First-principles data

antiperovskite AlCY3 was studied in PET-OMAD-S (machine-learned potential), where its atomic volume equals 22.6 Å³/atom.

Within r²SCAN, B4GaN3P2 (No. 44) is found to have an atomic volume of 9.4 Å³/atom.